Computed values

* ZrPd2O6 [P-31m]: AM05 orientationally averaged effective hole mass (harmonic average) 1.388 m₀
* KNa4I5 [I4/mmm]: PBEsol orientationally averaged effective hole mass (harmonic average) 0.872 m₀
* AlIn5Ga2Te4Se4 [Pm]: r²SCAN+D3(BJ) orientationally averaged effective hole mass (harmonic average) 0.301 m₀, ΔH_mix relative to In3GaTe2Se2 (R3m) and Al3GaTe2Se2 (R3m) -3.392 meV atom⁻¹
* CaMg3O12 [C2]: PBEsol orientationally averaged effective hole mass (harmonic average) 2.389 m₀, ΔH_mix relative to CaO3 (Aea2) and MgO3 (Aea2) -5.328 meV atom⁻¹